DFT-PBEsol predicts that GeSi2N4 (P21/m) has a softest optical mode frequency at q = 0 (negative if unstable) of 135.2 cm⁻¹, an ε∞ (isotropic average) of 4.547 and a n_avg (long-wavelength limit, mean over directions) of 2.132.